DFT results

r²SCAN predicts that tetragonal BaTiO3 (barium titanate) (space group P4mm, No. 99) (tetragonal perovskite structure, in shear on (001) along [010], other stresses relaxed) (remark: not checked against measurements; in r2SCAN the structure is unstable, or nearly so, even before it's strained; earlier instabilities weren't tested) has an engineering shear strain at peak shear stress of 14 %. GGA-PBEsol predicts that cubic W (tungsten) (space group Im-3m, No. 229) (under (110)[001] shear, all other stress components relaxed) (remark: not checked against measurements) has an engineering shear strain at peak shear stress of 31.5 %. RPBE gives GaN (space group P63mc) (wurtzite structure, in shear on (0001) along [1-100], other stresses relaxed) (remark: not checked against measurements) an engineering shear strain at peak shear stress of 33 %. RPBE gives cubic InP (indium phosphide) (space group F-43m, No. 216) (under (110)[1-10] shear, all other stress components relaxed) (remark: not checked against measurements; another distortion may set in much earlier) an engineering shear strain at peak shear stress of 42 %. RPBE gives cubic Au (gold) (space group Fm-3m, No. 225) (under (001)[110] shear, all other stress components relaxed) (remark: not checked against measurements; in r2SCAN an instability sets in before the peak) an engineering shear strain at peak shear stress of 14 %.